Simulation summary

With r2SCAN+U, we obtain for Tl2ZnNiF6 [P4/mmm] an electrons per atom (filled shells, Tl 6s) of 1.9, a band centre from the valence band top (filled shells, Tl 6s) of -1.87 eV, an electrons per atom (filled shells, Tl 6p) of 0.5, a band centre from the valence band top (filled shells, Tl 6p) of -3.67 eV, an electrons per atom (filled shells, Zn 3d) of 10 and a band centre from the valence band top (filled shells, Zn 3d) of -4.22 eV.
Calculations on Tl4CeS4 [C2/m] with r2SCAN+rVV10 yield an electrons per atom (filled shells, Tl 6s) of 1.8, a band centre from the valence band top (filled shells, Tl 6s) of -4.18 eV, an electrons per atom (filled shells, Tl 6p) of 1.0, an electrons per atom (filled shells, Ce 5d) of 2.1, an electrons per atom (filled shells, Ce 4f) of 1.0 and a band centre from the valence band top (filled shells, Ce 4f) of -1.08 eV.
With r2SCAN meta-GGA, we obtain for K3B6O10Br [R3m] an electrons per atom (filled shells, K 3p) of 6.0, a band centre from the valence band top (filled shells, K 3p) of -11.16 eV, an electrons per atom (filled shells, B 2p) of 1.1, a band centre from the valence band top (filled shells, B 2p) of -5.57 eV, an electrons per atom (filled shells, O 2p) of 4.9 and a band centre from the valence band top (filled shells, O 2p) of -3.41 eV.
Calculations on SrRh2As2 [P21/c] with r2SCAN meta-GGA yield an electrons per atom (filled shells, Rh 4d) of 8.3, a band centre from the Fermi level (filled shells, Rh 4d) of -3.15 eV, an electrons per atom (filled shells, As 4s) of 1.7, a band centre from the Fermi level (filled shells, As 4s) of -11.94 eV, an electrons per atom (filled shells, As 4p) of 3.7 and a band centre from the Fermi level (filled shells, As 4p) of -4.25 eV.
With r2SCAN meta-GGA, we obtain for YNi2Ge [Pnma] an electrons per atom (filled shells, Y 4d) of 2.2, a band centre from the Fermi level (filled shells, Y 4d) of -2.65 eV, an electrons per atom (filled shells, Ni 3d) of 8.9, a band centre from the Fermi level (filled shells, Ni 3d) of -1.97 eV, an electrons per atom (filled shells, Ge 4s) of 1.4 and a band centre from the Fermi level (filled shells, Ge 4s) of -9.62 eV.
Calculations on Ti5Ta2FeCo2 [P4/mbm] with r2SCAN meta-GGA yield an electrons per atom (filled shells, Co 3d) of 7.9 and a band centre from the Fermi level (filled shells, Co 3d) of -2.35 eV.
With r2SCAN meta-GGA, we obtain for Mn2CuSnGe [Pmma] an electrons per atom (filled shells, Mn 3d) of 5.8, a band centre from the Fermi level (filled shells, Mn 3d) of -2.70 eV, an electrons per atom (filled shells, Cu 3d) of 9.7, a band centre from the Fermi level (filled shells, Cu 3d) of -3.10 eV, an electrons per atom (filled shells, Sn 5s) of 1.5 and a band centre from the Fermi level (filled shells, Sn 5s) of -8.01 eV.
Calculations on Fe4Ni15Sn [P4/mmm] with r2SCAN meta-GGA yield an electrons per atom (filled shells, Sn 5p) of 3.1 and a band centre from the Fermi level (filled shells, Sn 5p) of -4.78 eV.
With r2SCAN meta-GGA, we obtain for Mg14ZrMn [Amm2] an electrons per atom (filled shells, Zr 4d) of 3.9, a band centre from the Fermi level (filled shells, Zr 4d) of -1.17 eV, an electrons per atom (filled shells, Mn 3d) of 5.5 and a band centre from the Fermi level (filled shells, Mn 3d) of -3.57 eV.
With r2SCAN meta-GGA, we obtain for UGeS [P4/nmm] an electrons per atom (filled shells, U 6d) of 2.5, an electrons per atom (filled shells, U 5f) of 2.9, a band centre from the Fermi level (filled shells, U 5f) of -0.59 eV, an electrons per atom (filled shells, Ge 4s) of 1.3, a band centre from the Fermi level (filled shells, Ge 4s) of -7.95 eV and an electrons per atom (filled shells, Ge 4p) of 2.6.
With r2SCAN meta-GGA, we obtain for Mg3Rh2 [I4/mmm] an electrons per atom (filled shells, Rh 4d) of 8.9 and a band centre from the Fermi level (filled shells, Rh 4d) of -1.84 eV.
Calculations on Zr3RhPt2ZnAl2 [Amm2] with r2SCAN meta-GGA yield an electrons per atom (filled shells, Zn 3d) of 9.9, a band centre from the Fermi level (filled shells, Zn 3d) of -7.23 eV, an electrons per atom (filled shells, Al 3p) of 2.3 and a band centre from the Fermi level (filled shells, Al 3p) of -3.08 eV.